r2SCAN on HSE06 geometries gives the V_C–Ti_Si center in 4H-carborundum (4H polytype, charge -1, spin 1/2, on the hexagonal site of C and the quasi-cubic site of Si, about Cs symmetry, nucleus: C with 4 Si at 1.86 to 1.89 Å, 3.61 Å from the atom with the most spin, mean of 2 alike) (remark: in a test radical the isotropic part was over 25% off the all-electron value) an isotropic ¹³C hyperfine coupling a of 7.21 MHz and an axial ¹³C hyperfine coupling b (A∥ = a + 2b) of 1.82 MHz.